First-principles data

| Compound | Space group | Functional | Remark | net spin moment [Bohr magnetons per atom] |
|---|---|---|---|---|
| Tl₂PdTe₂ | Pbam, #55 | r²SCAN+rVV10 | - | 0.0 |
| LiMnNiSn | F4̄3m, #216 | GGA-PBE | - | 1.0 |
| Mg₂NiH₄ | Imm2, #44 | r²SCAN | - | 0.0 |
| YFe₃CoB₄ | P2₁/m, #11 | r²SCAN | - | 0.3 |
| K2Cu2ZrTe4 | P42/nnm | r²SCAN | - | 0.0 |
| Mn₂PtAg₅B₂ | Pmmn, #59 | r²SCAN | the magnetic order is undecided | 0.5 |
| Hg₃S₂Cl₂ | Cmcm, #63 | r²SCAN | - | 0.0 |
| CoCrO(AsO4) | C2/c | PBE+U | - | 0.0 |